HSE06 on r2SCAN geometries gives the N knock-on in Si3N4 (β-Si3N4 structure, off the threefold axes, bonded to 3 Si, 182-atom cell at 0 K, kicked about 3° off [-1010], 55° from pointing at a bonded neighbour, on a line that passes 0.5 Å from the N atom 4.1 Å ahead, one trajectory after a recoil of 17.2 eV) (remark: not checked against measurements) a highest potential energy of any trajectory frame, referenced to the ideal crystal of 14.78 eV. RPBE on r2SCAN geometries gives the Si knock-on in Si (space group Fd-3m, #227) (bonded to 4 Si, 144-atom cell at 0 K, kicked along [1 -0.62 0.12], 43° from pointing at a bonded neighbour, on a line that passes 1.0 Å from the Si atom 3.7 Å ahead, one trajectory after a recoil of 17.2 eV) (remark: not checked against measurements) a highest potential energy of any trajectory frame, referenced to the ideal crystal of 13.43 eV. r2SCAN molecular dynamics gives the C knock-on in SiC (space group F-43m, #216) (bonded to 4 Si, 184-atom cell at 0 K, kicked about 3° off [111], 68° from pointing at a bonded neighbour, on a line that passes 1.6 Å from the Si atom 3.2 Å ahead, one trajectory after a recoil of 20.6 eV) a potential energy relative to the perfect crystal at 272.25 fs of 11.48 eV. RPBE on r2SCAN geometries gives a recoiling N atom in AlN (space group P63mc) (wurtzite structure, bonded to 4 Al, 192-atom cell at 0 K, kicked along [-0.79 -0.21 1 -0.34], 40° from pointing at a bonded neighbour, on a line that passes 1.2 Å from the Al atom 1.5 Å ahead, one trajectory after a recoil of 29.7 eV) (remark: not checked against measurements) a highest potential energy of any trajectory frame, referenced to the ideal crystal of 22.45 eV.